DFT results

ωB97M-V//r2SCAN+rVV10 gives HfCl4 adsorbed on a full inhibitor layer of 1,2,4-triazole (bound by triazole + OH* → C2H2N3* + H2O; 4.2 per nm²) on a-HfO2 with an OH site density of 6.7 sites/nm² (supercell area of 1.19 nm²) (remark: not checked against measurements; one patch of a glass that a learned potential made) a molecular adsorption energy (negative if bound) of -1.52 eV.